First-principles data

C2H6P2S6 (P2_1/c, No. 14) by r2SCAN+rVV10 → formation energy -0.20 eV per atom
BaSrLaWO6 (P-1, No. 2) by r2SCAN+U → formation energy -3.04 eV per atom
KBaInAs2 (C2/m) by r2SCAN+rVV10 → formation energy -0.84 eV per atom
LaY2Zr (R3m, No. 160) by r²SCAN → formation energy 0.10 eV per atom
SrMo2Si2C (P4/mmm, No. 123) by r²SCAN → formation energy -0.31 eV per atom
Sr7Mg (Fm-3m) by r²SCAN → formation energy 0.04 eV per atom
SrIrAl4 (Pmma, No. 51) by r²SCAN → formation energy -0.62 eV per atom
ErAu (Pm-3m) by r²SCAN → formation energy -0.97 eV per atom